Relaxed structures from a DFT study of interstitial O near the interface of Al2O3 on 4H-SiC(0001)

They can include metastable forms and reference structures, such as a clean host or a free molecule. Learned potentials proposed many of the starting structures, and made any amorphous part.

A periodic cell (Al50C75H4O82Si75, charge +2), relaxed in r2SCAN:
286
Lattice="11.0974 0 0 -0.4268 11.0892 0 0.2194 0.2714 24.2736" pbc="T T T"
C 8.173 0.784 0.111
C 5.622 9.66 0.11
C 10.277 3.028 0.221
C 7.282 3.726 0.216
C 4.259 4.357 0.211
C 6.394 6.641 0.211
C 0.469 8.155 0.213
C 8.671 8.874 0.244
C 2.538 10.567 0.151
C 0.035 0.047 0.281
C 5.163 1.49 0.302
O 3.265 6.839 0.275
C 2.169 2.335 0.351
C 1.207 5.132 0.395
C 9.418 5.949 0.425
Si 6.504 0.277 0.794
Si 8.574 2.492 0.801
Si 6.867 8.388 0.777
Si 3.951 9.461 0.829
Si 3.457 1.106 0.945
Si 0.426 1.802 0.877
Si 5.605 3.208 0.865
Si 7.691 5.422 0.907
Si 4.802 5.971 0.873
Si 0.873 9.889 0.86
Si 8.98 10.654 0.851
Si 2.592 4 1.03
Si 1.501 6.849 0.956
Si 9.884 7.66 1
Si 10.622 4.663 1.07
C 6.454 0.27 2.71
C 8.574 2.494 2.729
C 4.715 6.178 2.723
C 6.885 8.415 2.69
C 3.861 9.169 2.681
C 0.903 9.902 2.747
C 9.003 10.638 2.745
C 3.45 1.03 2.793
C 0.469 1.773 2.768
C 5.586 3.234 2.761
C 7.705 5.447 2.788
C 1.73 6.923 2.78
C 9.863 7.677 2.843
C 2.591 3.987 2.86
C 10.685 4.705 2.892
Si 5.171 7.925 3.333
Si 1.737 0.534 3.413
Si 9.848 1.274 3.398
Si 6.876 1.996 3.383
Si 3.895 2.753 3.445
Si 6.013 4.95 3.422
Si 3.024 5.708 3.444
Si 8.136 7.179 3.413
Si 2.164 8.672 3.388
Si 10.283 9.418 3.414
Si 7.3 10.137 3.378
Si 4.326 10.89 3.393
Si 0.88 3.474 3.476
Si 8.966 4.203 3.451
Si 0.018 6.439 3.486
C 5.159 7.928 5.244
C 1.747 0.532 5.297
C 9.856 1.277 5.293
C 6.868 2.002 5.282
C 3.888 2.749 5.318
C 0.895 3.484 5.34
C 8.987 4.221 5.327
C 6.006 4.97 5.301
C 3.03 5.715 5.316
C 0.043 6.447 5.344
C 8.142 7.189 5.298
C 2.18 8.662 5.278
C 10.289 9.417 5.297
C 7.297 10.137 5.273
C 4.311 10.877 5.277
Si 6.447 0.277 5.92
Si 3.457 1.02 5.931
Si 0.466 1.757 5.946
Si 8.567 2.496 5.942
Si 5.6 3.241 5.937
Si 7.716 5.466 5.942
Si 4.739 6.211 5.933
Si 9.852 7.692 5.939
Si 6.863 8.421 5.922
Si 3.886 9.155 5.92
Si 0.9 9.896 5.931
Si 9.001 10.642 5.925
Si 2.606 3.982 5.952
Si 10.704 4.715 5.962
Si 1.753 6.944 5.953
C 6.439 0.278 7.804
C 3.462 1.026 7.809
C 0.477 1.759 7.823
C 8.568 2.501 7.825
C 5.608 3.253 7.815
C 2.613 3.986 7.827
C 10.713 4.72 7.835
C 7.73 5.475 7.815
C 4.745 6.214 7.817
C 1.756 6.939 7.829
C 9.859 7.694 7.81
C 6.863 8.422 7.809
C 3.884 9.16 7.813
C 0.907 9.889 7.812
C 9.001 10.644 7.806
Si 5.174 1.523 8.439
Si 4.325 4.483 8.449
Si 10.72 11.117 8.442
Si 8.135 0.773 8.454
Si 2.19 2.259 8.456
Si 10.281 2.986 8.452
Si 7.311 3.764 8.467
Si 1.328 5.211 8.467
Si 9.436 5.974 8.457
Si 6.456 6.697 8.471
Si 3.462 7.439 8.466
Si 0.471 8.166 8.46
Si 8.571 8.92 8.451
Si 5.589 9.646 8.472
Si 2.608 10.398 8.461
C 5.178 1.54 10.312
C 10.273 2.977 10.332
C 4.33 4.48 10.34
C 9.459 5.994 10.324
C 8.572 8.931 10.329
C 10.728 11.107 10.322
C 8.116 0.771 10.353
C 2.199 2.27 10.363
C 7.326 3.79 10.376
C 1.332 5.197 10.366
C 6.467 6.695 10.358
C 3.456 7.437 10.364
C 0.486 8.157 10.353
C 5.579 9.64 10.382
C 2.61 10.416 10.368
Si 0.477 1.751 10.915
Si 8.554 2.497 10.913
Si 5.628 3.26 10.927
Si 9.001 10.65 10.924
Si 6.4 0.278 11.003
Si 3.489 1.06 10.976
Si 2.626 3.994 10.953
Si 10.696 4.722 10.951
Si 7.791 5.533 11.049
Si 4.763 6.21 10.96
Si 1.753 6.91 10.974
Si 9.861 7.716 10.971
Si 6.875 8.414 11.016
Si 3.87 9.157 10.983
Si 0.907 9.877 10.962
H 0.514 1.695 12.389
O 10.607 4.683 12.535
H 4.726 6.183 12.452
O 6.166 0.307 12.633
O 8.435 2.459 12.574
O 5.628 3.202 12.599
O 2.78 4.013 12.632
O 1.848 6.868 12.641
O 9.769 7.901 12.625
O 6.926 8.287 12.616
O 3.716 9.259 12.649
O 0.892 9.691 12.613
O 9.109 10.747 12.56
O 3.631 1.161 12.658
O 8.025 5.697 12.682
Al 4.232 10.853 13.509
Al 4.043 2.935 13.562
Al 8.143 7.441 13.569
Al 9.367 4.14 13.66
Al 2.054 8.498 13.673
Al 10.202 9.461 13.686
Al 9.587 1.067 13.767
Al 6.922 2.404 13.777
Al 2.563 5.449 13.913
O 10.344 2.647 14.129
O 10.492 11.137 14.463
O 7.977 1.057 14.611
O 7.759 3.798 14.615
O 8.752 8.922 14.624
O 5.159 1.994 14.653
O 3.955 4.442 14.705
O 2.874 7.114 14.743
O 2.753 10.177 14.689
O 0.53 8.812 14.799
O 2.043 1.671 14.943
Al 1.105 11.046 14.925
O 1.288 4.572 14.953
Al 0.724 2.817 15.051
O 9.777 5.269 15.051
O 5.119 10.587 15.244
O 7.642 6.859 15.253
Al 7.959 5.176 15.734
Al 6.723 11.235 15.808
Al 0.162 5.528 15.949
Al 4.766 1.334 16.245
Al 8.196 8.42 16.221
Al 3.832 9.64 16.155
Al 4.459 4.407 16.384
Al 2.874 7.179 16.499
O 10.949 2.394 16.62
Al 0.419 8.656 16.605
O 0.997 6.919 16.658
O 0.637 10.654 16.695
O 6.236 4.421 16.757
O 4.575 8.012 16.768
O 6.413 1.409 16.922
O 7.436 10.057 16.891
O 2.362 8.892 17.004
O 4.039 2.78 17.066
O 9.757 8.495 17.188
O 8.896 5.108 17.331
O 3.27 5.546 17.271
O 3.556 11.093 17.267
Al 0.244 0.957 17.537
O 0.347 4.706 17.586
Al 6.857 2.988 17.676
Al 10.027 3.591 17.711
O 7.343 7.503 17.721
O 8.532 2.635 18.045
Al 5.663 7.822 18.146
Al 1.905 10.441 18.069
O 1.822 1.167 18.396
Al 1.873 5.132 18.355
Al 8.712 6.547 18.356
Al 3.274 2.178 18.521
O 9.697 11.227 18.57
O 0.643 9.106 18.718
Al 7.16 10.335 18.668
O 5.552 9.541 18.795
Al 9.914 9.17 18.99
O 10.605 2.659 19.214
O 2.379 3.587 19.198
O 4.658 1.396 19.415
Al 9.147 1.498 19.377
O 6.229 3.526 19.355
Al 4.381 10.706 19.439
O 7.394 0.824 19.546
O 5.393 6.49 19.456
O 9.87 7.309 19.469
O 8.198 9.323 19.624
O 1.587 6.282 19.714
O 2.674 10.397 19.714
O 8.17 5.578 19.765
Al 6.516 5.17 19.913
Al 1.552 8.083 19.857
Al 0.999 2.833 20.061
O 3.324 8.14 20.228
Al 5.922 2.15 20.461
Al 9.399 6.31 20.942
Al 4.358 6.947 20.872
O 1.479 1.41 21.05
O 10.228 9.744 20.964
O 9.611 1.224 21.202
O 0.659 4.113 21.221
O 4.634 10.436 21.254
Al 8.542 9.195 21.407
Al 2.967 9.652 21.414
Al 11.13 0.32 21.484
Al 1.452 5.725 21.477
O 1.37 8.881 21.48
O 4.416 2.658 21.596
O 3.389 5.579 21.638
O 8.207 7.418 21.72
O 7.183 2.357 21.806
O 6.419 5.16 21.764
O 10.988 6.803 21.765
O 5.584 7.895 21.849
O 9.215 4.689 22.027
O 7.318 10.371 21.971
Al 2.969 1.552 22.07
Al 8.257 0.969 22.365
Al 5.752 9.674 22.375
Al 7.626 3.974 22.521
Al 6.784 6.805 22.533
Al 0 8.494 22.536
Al 3.947 4.132 22.61
Al 10.786 4.133 22.729
O 3.397 8.423 22.821
O 2.753 11.055 22.903
O 0.371 0.289 23.135
O 9.392 9.098 23.118
O 2.588 2.884 23.168
O 1.167 5.212 23.253
H 5.368 1.78 23.482
H 9.698 6.254 23.612
C 3.64 8.341 24.022

A periodic cell (Al50C75H4O82Si75, charge +2), relaxed in r2SCAN:
286
Lattice="11.0974 0 0 -0.4268 11.0892 0 0.2194 0.2714 24.2736" pbc="T T T"
C 8.139 0.766 0.121
C 5.522 9.563 0.119
C 10.29 3.059 0.228
C 7.273 3.728 0.219
C 4.234 4.457 0.2
C 6.4 6.646 0.222
C 0.446 8.168 0.182
C 2.564 10.415 0.158
C 0.025 0.057 0.291
C 5.143 1.503 0.291
C 8.636 8.878 0.291
C 2.188 2.315 0.357
C 1.28 5.218 0.406
C 9.415 5.953 0.429
O 3.428 7.399 0.6
Si 6.44 0.238 0.795
Si 8.566 2.498 0.804
Si 6.849 8.373 0.801
Si 3.884 9.156 0.844
Si 3.464 1.034 0.935
Si 0.428 1.818 0.875
Si 5.579 3.252 0.856
Si 7.682 5.425 0.91
Si 4.732 6.129 0.872
Si 1.665 6.966 0.93
Si 0.85 9.881 0.855
Si 8.963 10.659 0.868
Si 2.608 4.015 1.031
Si 9.879 7.657 1.007
Si 10.663 4.715 1.076
C 6.438 0.262 2.709
C 8.569 2.495 2.729
C 4.72 6.185 2.75
C 6.872 8.415 2.712
C 3.853 9.168 2.72
C 0.899 9.896 2.749
C 3.444 1.021 2.788
C 0.465 1.776 2.768
C 5.575 3.239 2.754
C 7.701 5.448 2.792
C 1.723 6.939 2.791
C 9.862 7.679 2.848
C 8.995 10.642 2.756
C 2.592 3.994 2.863
C 10.687 4.714 2.896
Si 1.732 0.533 3.409
Si 9.843 1.279 3.4
Si 6.865 1.996 3.371
Si 3.888 2.752 3.438
Si 8.966 4.208 3.447
Si 6.004 4.956 3.422
Si 3.023 5.72 3.449
Si 8.131 7.18 3.418
Si 5.163 7.924 3.372
Si 2.161 8.671 3.417
Si 10.277 9.42 3.418
Si 7.29 10.137 3.384
Si 4.314 10.88 3.395
Si 0.881 3.48 3.474
Si 0.028 6.447 3.486
C 1.743 0.532 5.297
C 9.852 1.28 5.295
C 6.863 2.002 5.277
C 3.884 2.748 5.316
C 0.893 3.486 5.341
C 8.985 4.223 5.327
C 6.004 4.97 5.306
C 3.026 5.718 5.325
C 0.041 6.45 5.349
C 8.139 7.19 5.305
C 5.156 7.93 5.273
C 2.174 8.666 5.301
C 10.286 9.419 5.302
C 7.292 10.14 5.28
C 4.306 10.878 5.284
Si 6.441 0.279 5.921
Si 3.453 1.021 5.93
Si 0.463 1.76 5.944
Si 8.562 2.498 5.938
Si 5.596 3.241 5.934
Si 7.713 5.465 5.943
Si 4.736 6.209 5.942
Si 9.85 7.692 5.941
Si 6.861 8.423 5.932
Si 3.882 9.159 5.933
Si 0.895 9.899 5.938
Si 8.996 10.645 5.926
Si 2.604 3.983 5.951
Si 10.701 4.718 5.96
Si 1.749 6.945 5.961
C 6.435 0.279 7.808
C 3.459 1.028 7.812
C 0.474 1.761 7.824
C 8.564 2.503 7.824
C 5.604 3.252 7.817
C 2.611 3.986 7.83
C 10.71 4.721 7.835
C 7.728 5.475 7.819
C 4.742 6.213 7.827
C 1.754 6.939 7.838
C 9.857 7.696 7.814
C 6.862 8.424 7.82
C 3.882 9.162 7.825
C 0.903 9.893 7.819
C 8.998 10.646 7.809
Si 5.17 1.524 8.441
Si 10.277 2.987 8.448
Si 10.716 11.12 8.442
Si 8.132 0.775 8.454
Si 2.186 2.26 8.456
Si 7.307 3.764 8.467
Si 4.323 4.483 8.453
Si 1.325 5.211 8.468
Si 9.434 5.975 8.457
Si 6.454 6.697 8.476
Si 3.461 7.44 8.472
Si 0.469 8.168 8.462
Si 8.57 8.921 8.454
Si 5.587 9.648 8.479
Si 2.606 10.401 8.464
C 5.175 1.54 10.316
C 10.27 2.979 10.329
C 4.328 4.479 10.346
C 9.458 5.994 10.326
C 8.571 8.931 10.332
C 10.725 11.11 10.323
C 8.114 0.772 10.355
C 2.196 2.27 10.366
C 7.323 3.79 10.381
C 1.331 5.197 10.369
C 6.466 6.695 10.365
C 3.456 7.438 10.373
C 0.485 8.159 10.357
C 5.578 9.642 10.393
C 2.61 10.417 10.372
Si 0.473 1.753 10.914
Si 8.554 2.497 10.91
Si 5.624 3.26 10.931
Si 8.999 10.651 10.922
Si 6.399 0.282 11.006
Si 3.485 1.06 10.976
Si 2.624 3.993 10.954
Si 10.695 4.721 10.95
Si 4.762 6.209 10.965
Si 1.751 6.91 10.972
Si 9.861 7.716 10.968
Si 6.875 8.415 11.021
Si 3.868 9.16 10.989
Si 0.906 9.883 10.957
Si 7.791 5.533 11.051
H 0.502 1.699 12.39
O 10.608 4.674 12.536
H 4.721 6.179 12.458
O 6.171 0.321 12.641
O 8.443 2.455 12.574
O 5.623 3.195 12.606
O 2.776 4.009 12.635
O 1.848 6.866 12.641
O 9.773 7.9 12.623
O 6.928 8.287 12.623
O 0.898 9.707 12.612
O 9.109 10.745 12.56
O 3.625 1.157 12.661
O 8.029 5.693 12.686
O 3.709 9.266 12.661
Al 4.237 10.867 13.518
Al 4.035 2.924 13.566
Al 8.149 7.436 13.566
Al 9.362 4.136 13.654
Al 2.065 8.493 13.655
Al 10.2 9.465 13.668
Al 9.588 1.069 13.762
Al 6.921 2.39 13.767
Al 2.564 5.443 13.908
O 10.34 2.648 14.146
O 10.491 11.136 14.461
O 7.979 1.054 14.61
O 7.751 3.79 14.608
O 8.762 8.916 14.619
O 5.144 1.968 14.656
O 3.949 4.43 14.711
O 2.88 7.112 14.74
O 2.765 10.184 14.717
O 0.543 8.808 14.77
O 2.041 1.673 14.936
Al 1.11 11.05 14.898
O 1.286 4.574 14.955
O 9.771 5.272 15.044
Al 0.724 2.82 15.056
O 7.643 6.858 15.255
O 5.13 10.577 15.258
Al 7.954 5.169 15.72
Al 6.734 11.234 15.811
Al 0.155 5.529 15.944
Al 8.21 8.421 16.215
Al 3.851 9.612 16.158
Al 4.772 1.319 16.257
Al 4.45 4.387 16.389
Al 2.876 7.156 16.493
O 10.965 2.397 16.637
O 0.99 6.929 16.645
Al 0.419 8.664 16.553
O 0.648 10.639 16.673
O 6.224 4.403 16.759
O 4.579 7.99 16.759
O 6.417 1.403 16.927
O 7.465 10.064 16.889
O 2.365 8.872 17.041
O 4.019 2.758 17.067
O 9.783 8.528 17.161
O 8.878 5.083 17.319
O 3.254 5.53 17.277
O 3.611 11.041 17.321
Al 0.256 0.946 17.524
O 0.334 4.719 17.584
Al 6.863 2.981 17.683
Al 10.029 3.588 17.723
O 7.369 7.517 17.718
O 8.541 2.619 18.036
Al 5.679 7.813 18.134
Al 1.9 10.454 18.051
O 1.842 1.142 18.362
Al 1.858 5.117 18.37
Al 8.685 6.499 18.356
Al 3.252 2.194 18.538
O 9.725 11.245 18.586
O 0.638 9.142 18.746
Al 7.182 10.342 18.664
O 5.584 9.534 18.769
Al 9.915 9.119 18.951
O 2.347 3.581 19.207
O 10.589 2.702 19.261
Al 4.387 10.723 19.328
O 4.644 1.407 19.404
Al 9.152 1.504 19.384
O 6.23 3.506 19.358
O 5.438 6.477 19.423
O 9.843 7.294 19.436
O 7.396 0.824 19.536
Al 1.664 8.041 19.642
O 8.248 9.367 19.635
O 1.569 6.287 19.704
O 2.667 10.412 19.715
O 8.171 5.536 19.76
Al 6.515 5.143 19.928
Al 0.963 2.92 20.137
O 3.381 8.129 20.058
Al 5.912 2.133 20.47
Al 4.38 6.932 20.811
Al 9.361 6.307 20.942
O 1.455 1.446 21.062
O 10.285 9.699 21.076
O 9.587 1.194 21.208
O 0.67 4.228 21.248
O 4.688 10.458 21.194
Al 8.508 9.204 21.416
Al 3.035 9.803 21.368
Al 11.113 0.345 21.503
O 3.485 5.523 21.546
O 1.432 8.756 21.464
O 4.419 2.636 21.602
Al 1.488 5.886 21.585
O 8.147 7.43 21.674
O 7.178 2.355 21.808
O 6.422 5.154 21.769
O 10.868 6.843 21.8
O 5.54 7.888 21.841
O 9.201 4.694 22.032
O 7.283 10.37 21.978
Al 2.961 1.57 22.084
C 2.186 7.794 22.224
Al 8.229 0.963 22.381
Al 5.726 9.646 22.384
Al 7.625 3.973 22.531
Al 6.749 6.809 22.544
Al 10.923 8.522 22.538
Al 3.966 4.146 22.599
O 3.223 8.366 22.604
Al 10.791 4.211 22.748
O 2.746 11.02 22.85
O -0.058 11.327 23.144
O 2.595 2.894 23.175
O 9.287 9.088 23.152
O 1.196 5.234 23.282
H 5.355 1.779 23.471
H 9.69 6.268 23.616

A periodic cell (Al50C75H4O82Si75, charge -2), relaxed in r2SCAN:
286
Lattice="11.0974 0 0 -0.4268 11.0892 0 0.2194 0.2714 24.2736" pbc="T T T"
C 8.159 0.822 0.136
C 10.346 3.167 0.24
C 7.34 3.75 0.241
C 4.354 4.366 0.183
C 6.542 6.654 0.182
C 0.259 8.316 0.24
C 5.533 9.639 0.172
C 11.068 0.213 0.288
C 5.176 1.519 0.345
C 8.584 8.971 0.265
C 2.523 10.651 0.344
C 2.214 2.446 0.355
C 1.335 5.371 0.354
C 9.472 6.033 0.436
Si 4.871 6.065 0.693
Si 6.476 0.273 0.794
Si 8.631 2.548 0.795
Si 1.589 7.205 0.767
Si 6.836 8.418 0.772
Si 3.826 9.352 0.848
Si 0.789 10.005 0.833
Si 0.46 1.926 0.877
Si 5.648 3.241 0.859
Si 7.766 5.465 0.878
Si 8.958 10.73 0.886
Si 3.468 1.19 1.014
Si 2.667 4.147 0.969
Si 10.739 4.824 1.046
Si 9.816 7.768 1.007
C 4.725 6.27 2.641
C 6.456 0.33 2.729
C 8.604 2.559 2.736
C 1.734 7.048 2.72
C 6.88 8.473 2.705
C 3.863 9.254 2.746
C 0.489 1.867 2.783
C 5.609 3.301 2.766
C 2.616 4.085 2.83
C 7.729 5.51 2.779
C 0.875 10.001 2.753
C 8.995 10.709 2.782
C 3.462 1.13 2.853
C 10.72 4.803 2.881
C 9.843 7.76 2.86
Si 5.157 7.995 3.316
Si 1.741 0.618 3.412
Si 9.867 1.347 3.395
Si 6.894 2.061 3.367
Si 3.908 2.851 3.438
Si 0.911 3.571 3.45
Si 8.997 4.28 3.421
Si 6.015 5.037 3.366
Si 3.028 5.828 3.361
Si 0.052 6.543 3.436
Si 8.133 7.244 3.406
Si 2.159 8.758 3.375
Si 10.278 9.493 3.417
Si 7.293 10.196 3.378
Si 4.327 10.957 3.397
C 5.159 7.992 5.246
C 1.748 0.603 5.307
C 9.865 1.345 5.3
C 6.877 2.071 5.279
C 3.893 2.832 5.322
C 0.906 3.559 5.332
C 9 4.29 5.314
C 6.009 5.044 5.274
C 3.032 5.798 5.278
C 0.049 6.523 5.324
C 8.141 7.252 5.301
C 2.171 8.742 5.285
C 10.287 9.484 5.308
C 7.296 10.201 5.283
C 4.315 10.952 5.293
Si 6.449 0.346 5.908
Si 3.46 1.095 5.918
Si 0.474 1.831 5.934
Si 8.575 2.566 5.924
Si 5.606 3.317 5.913
Si 2.613 4.068 5.928
Si 10.713 4.792 5.935
Si 7.718 5.528 5.917
Si 4.736 6.278 5.904
Si 1.754 7.017 5.927
Si 9.854 7.754 5.92
Si 6.86 8.481 5.908
Si 3.884 9.223 5.903
Si 0.897 9.966 5.926
Si 9.002 10.707 5.917
C 6.441 0.343 7.795
C 3.46 1.089 7.804
C 0.477 1.821 7.82
C 8.569 2.564 7.815
C 5.607 3.316 7.804
C 2.611 4.053 7.819
C 10.712 4.782 7.822
C 7.727 5.529 7.804
C 4.739 6.269 7.8
C 1.753 6.997 7.819
C 9.856 7.749 7.801
C 6.862 8.48 7.799
C 3.884 9.22 7.806
C 0.902 9.95 7.812
C 9.002 10.703 7.805
Si 8.137 0.833 8.437
Si 5.172 1.585 8.42
Si 2.189 2.322 8.442
Si 10.28 3.047 8.436
Si 4.323 4.543 8.437
Si 9.432 6.03 8.445
Si 6.448 6.754 8.447
Si 3.459 7.496 8.447
Si 0.465 8.223 8.448
Si 8.569 8.973 8.436
Si 5.592 9.709 8.45
Si 2.604 10.456 8.447
Si 10.719 11.175 8.44
Si 7.307 3.82 8.457
Si 1.323 5.271 8.459
C 8.12 0.82 10.33
C 5.171 1.591 10.291
C 10.268 3.024 10.315
C 4.323 4.53 10.336
C 9.446 6.037 10.318
C 6.453 6.747 10.329
C 3.449 7.487 10.345
C 0.469 8.204 10.34
C 8.565 8.973 10.315
C 10.725 11.153 10.328
C 2.196 2.319 10.352
C 7.315 3.833 10.374
C 1.318 5.244 10.369
C 5.588 9.703 10.352
C 2.604 10.459 10.351
Si 0.473 1.801 10.906
Si 8.554 2.539 10.901
Si 5.614 3.303 10.93
Si 4.754 6.264 10.946
Si 8.993 10.688 10.914
Si 6.406 0.34 10.973
Si 3.484 1.096 10.952
Si 2.62 4.041 10.95
Si 10.675 4.762 10.953
Si 7.767 5.583 11.032
Si 1.741 6.966 10.963
Si 9.846 7.758 10.968
Si 6.864 8.463 10.997
Si 3.885 9.21 10.952
Si 0.906 9.913 10.971
H 0.51 1.759 12.379
H 4.727 6.237 12.435
O 10.537 4.672 12.534
O 9.057 10.743 12.548
O 6.199 0.42 12.61
O 3.629 1.169 12.627
O 8.441 2.456 12.558
O 5.597 3.203 12.599
O 2.776 4.027 12.629
O 1.799 6.917 12.614
O 9.725 7.914 12.62
O 6.892 8.329 12.594
O 3.822 9.306 12.59
O 0.903 9.701 12.61
O 7.941 5.757 12.654
Al 4.263 10.85 13.486
Al 4.012 2.878 13.566
Al 8.056 7.425 13.578
Al 6.894 2.319 13.735
Al 9.363 4.055 13.694
Al 1.963 8.444 13.714
Al 10.117 9.399 13.742
Al 9.569 1.016 13.779
Al 2.554 5.362 13.98
O 10.339 2.583 14.147
O 10.464 11.078 14.437
O 7.963 1.008 14.601
O 5.12 1.905 14.634
O 7.728 3.741 14.567
O 8.639 8.88 14.642
O 2.715 10.084 14.594
O 3.929 4.329 14.742
O 2.844 7.018 14.719
O 0.442 8.724 14.781
O 2.029 1.62 14.866
O 1.251 4.495 14.949
Al 1.092 10.989 14.884
Al 0.713 2.746 15.09
O 9.749 5.183 15.069
O 5.151 10.475 15.116
O 7.596 6.771 15.239
Al 7.906 5.09 15.744
Al 6.697 11.15 15.779
Al 0.13 5.454 15.977
Al 3.854 9.555 16.051
Al 4.744 1.307 16.262
Al 8.088 8.328 16.279
Al 4.447 4.307 16.435
Al 2.899 7.117 16.5
O 0.989 6.84 16.6
O 4.602 7.972 16.629
Al 0.359 8.55 16.636
O 0.614 10.602 16.619
O 10.986 2.315 16.652
O 6.235 4.288 16.729
O 2.34 8.823 16.849
O 6.406 1.337 16.888
O 7.356 9.99 16.893
O 3.491 11.041 17.046
O 9.684 8.43 17.139
O 4.041 2.691 17.159
O 3.25 5.439 17.224
O 8.819 4.999 17.336
Al 0.275 0.866 17.568
O 0.33 4.633 17.584
Al 6.893 2.885 17.696
O 7.189 7.411 17.735
Al 10.038 3.51 17.777
Al 1.936 10.346 17.889
O 8.57 2.515 18.053
Al 5.394 7.712 18.271
O 1.874 0.99 18.389
Al 1.872 5.047 18.377
Al 8.506 6.394 18.407
O 9.705 11.155 18.518
Al 3.274 2.033 18.626
O 0.607 8.907 18.588
Al 7.067 10.281 18.667
O 5.497 9.514 18.882
Al 9.903 8.982 19.004
O 3.721 7.621 19.11
O 2.355 3.47 19.194
O 10.642 2.605 19.278
O 6.209 3.36 19.345
Al 9.216 1.362 19.413
O 9.73 7.177 19.399
O 2.621 9.887 19.449
Al 2.04 8.118 19.524
O 7.372 0.79 19.551
O 4.591 1.109 19.552
O 1.579 6.282 19.59
O 5.574 6.311 19.58
O 8.154 9.292 19.572
Al 4.228 10.39 19.732
O 8.2 5.345 19.825
Al 6.536 4.971 20.033
Al 0.997 2.855 20.211
Al 6.028 1.958 20.445
Al 4.218 6.924 20.723
Al 9.408 6.287 20.946
O 10.155 9.516 20.921
O 9.698 0.949 21.131
O 1.597 1.397 21.092
O 0.715 4.247 21.216
O 2.563 7.78 21.334
Al 1.583 6.011 21.429
Al 8.428 9.17 21.359
O 3.486 5.405 21.472
O 4.279 10.089 21.48
O 4.547 2.556 21.622
Al -0.141 11.141 21.568
O 10.981 6.933 21.735
O 8.146 7.382 21.662
O 7.336 2.304 21.787
O 5.473 7.84 21.812
O 6.46 5.031 21.855
O 7.164 10.344 21.941
O 1.094 9.823 22.034
Al 3.079 1.529 22.125
O 9.289 4.728 22.085
Al 8.395 0.879 22.375
Al 2.753 9.329 22.378
Al 6.712 6.766 22.485
Al 10.961 8.586 22.521
Al 5.648 9.558 22.468
Al 7.73 3.924 22.555
Al 4.063 4.12 22.559
Al 10.912 4.282 22.742
O 9.25 9.187 23.117
O 2.877 11.171 23.148
O 11.055 0.672 23.168
O 2.665 2.914 23.159
O 1.267 5.376 23.214
H 5.359 1.814 23.526
H 9.737 6.364 23.623
O 4.098 7.132 23.949
C 3.258 8.272 24.161
